{"formula": "InGaZnO4 with an amorphous structure", "case": "O atom (bonded to 1 In, 1 Ga and 1 Zn; 3.45 Å from the defect) at an O vacancy (charge +2; the missing O was bonded to 1 In and 3 Zn; nearest metals Zn at 2.0 Å, Zn at 2.1 Å, In at 2.3 Å, Zn at 2.6 Å and In at 3.2 Å)", "xc": "DFT-r2SCAN", "remark": "such values missed their lab check; a learned potential made the glass; the sign means little, as η is near 1", "electric quadrupole coupling constant C_Q of the O-17 nucleus [MHz]": -2.78, "quadrupolar asymmetry parameter η_Q": 0.99}
{"formula": "ZrN(100) at zero adsorbate coverage", "case": "etch step HBr(g) → Br (on 1 Zr) + H (on 1 N) (HBr splitting its H-Br bond, starting over Zr and N), surface unit cell of 1.36 nm²", "xc": "r²SCAN+rVV10", "ΔE_ZPE for the reaction, from isolated reactants to product [eV]": 0.13}
{"formula": "Ge_2Si≡Ge• centre near the interface of SiO2 on relaxed Si0.25Ge0.75(001)", "case": "0.5 Å into the Si0.25Ge0.75 from interface 2, total charge +1, reaction: Ge-H + H in a bond of the channel → bare Ge + H2", "xc": "HSE06 + transition-state theory with a kT/h prefactor", "remark": "one path at one site in one model; this method missed its lab check", "base-10 logarithm of the zero-point-corrected forward rate in s⁻¹ at 125 °C": -3.8, "base-10 logarithm of the zero-point-corrected forward rate in s⁻¹ at 400 °C": 3.3, "log10 of the ZPE-corrected reverse rate constant in s⁻¹ at 125 °C": 4.8, "log10 of the ZPE-corrected reverse rate constant in s⁻¹ at 400 °C": 8.3}
{"formula": "MoP", "sg": "P-6m2", "case": "free-standing 1.13 nm thick (11-20) film, 7 atomic layers", "xc": "RPBE on rescaled r²SCAN geometries", "remark": "this method missed its lab check on elements' work functions", "Φ [eV]": 4.42}
{"formula": "otherwise clean Si0.5Ge0.5(001)-2×1, strained to the lattice of Si (−2.0%)", "case": "reaction SiHCl2* → SiCl2* + H* (decomposition of an adsorbed fragment; the group's H moves to a surface Si atom that is three or more bonds from its site, and its Si atom bonds to a surface Ge atom that is two bonds from its site) at the two atoms of one dimer (Si-SiHCl2 and Si-H), 2.36 nm² cell", "xc": "HSE06-D3(BJ)//r²SCAN+rVV10", "remark": "r2SCAN+rVV10 missed its lab check on barriers; a lower path may exist; one random arrangement of the alloy; the reference surface relaxed to a lower form", "activation energy [eV]": 1.94, "reverse activation energy [eV]": 2.37}
{"formula": "surface reaction C2H5_ads → CH3_ads + CH2_ads at the Al/Ni-terminated (110) surface of NiAl", "xc": "RPBE//rev-vdW-DF2", "remark": "not checked against measurements", "surface reaction energy ΔE, each adsorbate in its own cell [eV]": 1.13}
{"formula": "isolated neutral Co–Bi atom pair", "case": "most stable electronic state found", "xc": "scalar-relativistic r²SCAN", "E(HOMO) at a distance of 1.4 Å [eV]": -4.38, "E(HOMO) at a distance of 1.5 Å [eV]": -4.93, "E(HOMO) at a distance of 1.6 Å [eV]": -4.52, "E(HOMO) at a distance of 1.8 Å [eV]": -4.63, "E(HOMO) at a distance of 2 Å [eV]": -4.61, "E(HOMO) at a distance of 2.2 Å [eV]": -4.81}
{"formula": "the gas-phase reaction AlMe3(PMe3) → AlMe3 + PMe3", "xc": "a collision-limit estimate on CCSD(T)//PBE0-D3(BJ)", "remark": "not checked against measurements", "log10(k∞,max/s⁻¹) at 200 °C": 8.6, "log10(k∞,max/s⁻¹) at 300 °C": 10.2, "log10(k∞,max/s⁻¹) at 400 °C": 11.3}
{"formula": "W(CO)6 on unpassivated, bare W(110)", "case": "coverage 0.88 per nm², reacted: split into WC5O5 (on W) and CO (on W), 1 W-C bond opened", "xc": "rev-vdW-DF2", "remark": "the same calculation in r2SCAN+rVV10 missed its lab check; other products may be lower", "reactive adsorption energy relative to the gas-phase molecule (negative = exothermic) [eV]": -5.13}
{"formula": "Si vacancy near the interface of HfO2/SiO2 on Si0.75Ge0.25(001) strained to Si", "case": "7.3 Å into the Si0.75Ge0.25 from interface 1, the upper (001) face of Si0.75Ge0.25 against SiO2, at a site bonded to 2 Ge + 2 Si", "xc": "DFT-HSE06", "remark": "one site in one model; a metastable level; not converged with the cell's size; this method missed its lab check", "vertical charge transition level above the Si0.75Ge0.25 VBM (charge 0 → -1) [eV]": 0.69, "reorganization energy in the final charge state, q = 0 → -1 [eV]": 0.33, "vertical charge transition level above the Si0.75Ge0.25 VBM (charge -1 → 0) [eV]": 0.16, "reorganization energy in the final charge state, q = -1 → 0 [eV]": 0.19, "ΔQ = (Σ m_i ΔR_i²)^½ between charge states 0 and -1 [amu^½ Å]": 3.9}
{"formula": "single Na atom on freestanding 1H-MoS2 monolayer with two adjacent S column vacancies (four S atoms missing)", "case": "activated state for permeation through the membrane", "xc": "r²SCAN+rVV10", "distance of the atom from the monolayer mid-plane [Å]": 0.00, "atoms-in-molecules (AIM) charge on Na [e]": 0.77, "m_Hirshfeld(Na) [Bohr magnetons]": 0.04, "total spin magnetic moment [Bohr magnetons]": 1, "nearest-neighbor Na–Mo distance [Å]": 2.36, "nearest-neighbor Na–S distance [Å]": 2.73}
{"formula": "the aqueous equilibrium [Fe(C2O4)2(H2O)2]⁻ + C2O4²⁻ ⇌ [Fe(C2O4)3]³⁻ + 2 H2O", "case": "ligand, in any protonation state: oxalate", "xc": "r²SCAN-D4/SMD//B3LYP-D4 with no outer waters", "remark": "the same calculation in ωB97M-V/SMD missed its lab check; the method's mean absolute error on like measurements is 8.8 log units", "log10 of the stability constant at 25 °C": 14.7}
{"formula": "amorphous phase of In-Ga-Zn-O with 4:2:3 cation stoichiometry", "case": "O atom (neighbours In at 2.12 Å (which has 5 O), In at 2.16 Å (4 O), In at 2.22 Å (6 O), In at 2.47 Å (6 O); 2.79 Å from the defect) at an O vacancy (charge +1; the missing O was bonded to 3 In and 1 Zn; nearest metals Zn at 2.0 Å, In at 2.1 Å, In at 2.6 Å, In at 3.1 Å and Zn at 3.6 Å)", "xc": "LAK on r²SCAN geometries", "remark": "a learned potential made the glass; it may ionize in a larger cell; this form is never the stable one in HSE06", "s contribution to the local spin moment in the PAW sphere [electrons]": 0.012, "spin-up minus spin-down p occupancy of the atom's PAW sphere [electrons]": 0.069}
{"formula": "wurtzite AlN", "sg": "P63mc", "case": "Si on N's site, charge +2, spin 3/2, about C3v symmetry, nucleus: Al with 4 N at 1.86 to 1.90 Å, 4.9 Å from the atom with the most spin, mean of 6 alike", "xc": "PBEsol on HSE06 geometries", "²⁷Al C_Q [MHz]": -3.53, "net spin within the atom's Voronoi cell [electrons]": 0.007}
{"formula": "4H-SiC", "sg": "P63mc", "case": "vacancy of Si next to interstitial H, 4H polytype, charge 0, spin 3/2, on the hexagonal site of Si, about C3v symmetry, nucleus: Si with 4 C at 1.84 to 1.89 Å, 1.84 Å from the atom with the most spin, mean of 6 alike", "xc": "DFT-HSE06", "remark": "a state with opposed spins is lower; not HSE06's ground state; the isotropic part lacks core polarization", "Fermi-contact hyperfine coupling a for silicon-29 [MHz]": 10.9, "²⁹Si dipolar hyperfine coupling T (A∥ = a_iso + 2T) [MHz]": 0.18}
{"formula": "H-terminated Si(100)-(2×1) (one H per dimer atom)", "case": "band of the bend of SiH bonded to three Si (2 modes per cell) at the reacting site before the step Si-H* + SiMe3(NMe2) → Si-SiMe3* + HNMe2, 1.2 nm² supercell", "xc": "r²SCAN+rVV10", "remark": "not checked against measurements; this method's intensities are noisy on Si and Ge, and weak ones by twofold or more", "IR intensity per cell with the field normal to the surface [km/mol]": 0.9}
{"formula": "Ga-doped SiGe (F-43m, 7.3×10²⁰ cm⁻³, 3.12% of Si sites substituted)", "case": "chemically ordered alloy, periodic neutral impurities, r2SCAN lattice of the undoped host, spin-orbit coupling neglected", "xc": "TASK on r²SCAN geometries", "remark": "not checked against measurements", "E_V − E_F [eV]": 0.319, "Fermi level position below the conduction band minimum [eV]": 1.367}
{"formula": "RuAl", "sg": "Pm-3m", "case": "free-standing 2.95 nm thick (110) film, 14 atomic layers, with 7.9 N atoms/nm² adsorbed in an ordered layer on the top face, 300 K, current along [001]", "xc": "DFT-r2SCAN", "remark": "not checked against measurements; magnetic here, unlike the bulk, perhaps spuriously; functionals differ widely on its moments", "ballistic conductance per unit width [G₀/nm]": 41.1, "ballistic electrical conductance divided by cross-section area [×10¹⁵ S/m²]": 1.08, "ballistic conductance per unit area relative to bulk": 0.851, "ratio of electrical conductivity to that of the bulk for a common constant relaxation time": 0.658, "ratio of majority-spin to total ballistic conductance [%]": 50, "ballistic conductance relative to the clean film along the same crystal direction": 0.914}
{"formula": "an O vacancy near the interface of Al2O3 on Si(001)", "case": "0.2 Å into the amorphous Al2O3 from interface 1, the upper (001) face of Si against Al2O3, at a site bonded to 1 Al + 2 Si, Fermi level at the VBM of Si, against O2 molecules", "xc": "HISS", "remark": "one site in one model; not checked against measurements", "formation energy, charge state 0 [eV]": 4.78}
{"formula": "gaseous SnCl2(CO)", "case": "name: carbonyldichlorotin", "xc": "ωB97X-D3(BJ)", "Hirshfeld charge q(Sn) [e]": 0.42, "Hirshfeld charge q(Cl) per atom [e]": -0.26, "charge on the carbonyl ligand from Hirshfeld population analysis [e]": 0.10}
{"formula": "CH3C(C)CH3(a) → CH3C(C)CH2(a) + H(a) on the Mo(110) facet", "xc": "harmonic transition-state theory on RPBE//rev-vdW-DF2", "log10 of the forward rate constant in s⁻¹ at 200 °C": 7.6, "log10 of the forward rate constant in s⁻¹ at 300 °C": 8.5, "log10 of the forward rate constant in s⁻¹ at 400 °C": 9.1, "lg(k_rev/s⁻¹) at 300 °C, site-normalised, unit coverages": 4.1}
{"formula": "appearance of F⁺ from gaseous CF3COOH under electron impact (co-products: CF2C(O)OH + 2 e⁻)", "case": "parent molecule: trifluoroacetic acid", "xc": "PBE0-D3(BJ)//ωB97X-D3(BJ)", "thermodynamic threshold energy at 0 K [eV]": 22.24}
{"formula": "antipolar orthorhombic (Pbca) HfO2 with Si on 3.12% of the cation sites", "case": "stress-free, one quasi-random Hf31SiO64 cell", "xc": "DFT-r2SCAN", "remark": "not checked against measurements", "shortest cell edge in the pseudocubic setting [Å]": 4.995, "intermediate pseudocubic lattice parameter [Å]": 5.061, "longest pseudocubic lattice parameter [Å]": 5.212}
{"formula": "transition state 2 of the SiF3-N(SiH3)2 + H2F3⁻ reaction in water (Si-N cleavage, silicon nitride cluster model)", "case": "3 further explicit waters, etchant at 1 mol/L, associative path; at this point: Si-F forms and H transfer", "xc": "ωB97M-V/SMD//B3LYP-D4", "Wiberg bond index (WBI) for the Si-N bond to the departing group": 0.66, "net atomic charge of the silicon centre from intrinsic atomic orbitals [e]": 1.96, "IAO charge on the leaving N [e]": -1.34, "Wiberg index for the partially formed Si-F bond": 0.17}
{"formula": "SiClI2 adsorbed on Si-terminated NiSi2(111)", "xc": "RPBE//rev-vdW-DF2", "remark": "the same calculation in rev-vdW-DF2 missed its lab check", "E_f (vs. HCl(g), SiH4(g), HI(g), H2(g)) [eV]": -2.16}
{"formula": "Σ41 (443)[1-10] symmetric tilt grain boundary in bcc Ta", "xc": "LAK + Landauer transport", "remark": "the same calculation in r2SCAN missed its lab check", "RA product [fΩ m²]": 0.746, "mean probability of electron backscattering at the interface [%]": 55.0, "Landauer conductance per unit area [×10¹⁵ S/m²]": 0.7367}
{"formula": "the reaction CH2CH* → C2H2* + H* on Co(0001)", "xc": "r²SCAN+rVV10//rev-vdW-DF2", "remark": "not checked against measurements", "surface reaction energy ΔE, each adsorbate in its own cell [eV]": -0.94}
{"formula": "Langmuir–Hinshelwood reaction Al(CH3)3* + Ti(N(CH3)2)2Cl2* → Al(CH3)3Cl* + Ti(N(CH3)2)2Cl* on the Al-terminated (110) facet of γ-phase TiAl", "xc": "optB88-vdW//rev-vdW-DF2", "remark": "this method puts whole depositions too far uphill", "surface reaction energy ΔE, each adsorbate in its own cell [eV]": 0.36}
{"formula": "gas-phase dissociative ionization e⁻ + c-C4HF7 → C4HF6⁺ (SMILES F[C]1C(F)C(F)(F)C1(F)F) + F + 2 e⁻", "case": "parent molecule: heptafluorocyclobutane", "xc": "ωB97M-V//ωB97X-D3(BJ)", "thermodynamic threshold energy at 0 K [eV]": 14.37}
{"formula": "gas-phase dissociation GaEtCl → GaCl + C2H5", "xc": "ωB97M-V//ωB97X-D3(BJ)", "remark": "not checked against measurements", "bond strength (BDE, 0 K) [eV]": 0.63}
{"formula": "MgCl2(10-14) facet", "case": "ligand transfer Cl* + Hhfac → hfac* + HCl, which hands hfac to a top Mg atom (originally bonded to 5 Cl), surface unit cell of 1.56 nm²", "xc": "r²SCAN+rVV10", "remark": "the saddle may be that of another motion", "Bader atomic charge of the reacting chlorine atom in the transition-state structure [e]": -0.33, "Bader atomic charge of the reacting hydrogen atom in the transition-state structure [e]": 0.34, "Bader atomic charge of the reacting oxygen atom in the transition-state structure [e]": -1.27}
{"formula": "amorphous phase of In-Ga-Zn-O with 3:1:1 cation stoichiometry", "case": "In atom (bonded to 5 O; 2.68 Å from the defect) at an O vacancy (charge +2; the missing O was bonded to 1 In and 3 Zn; nearest metals Zn at 2.2 Å, Zn at 2.6 Å, In at 2.7 Å, Zn at 2.7 Å and Zn at 3.3 Å)", "xc": "HSE06 on r²SCAN geometries", "remark": "such values missed their lab check, which had only other elements; a learned potential made the glass; the sign means little, as η is near 1", "nuclear quadrupole interaction constant C_Q(¹¹⁵In) [MHz]": -314}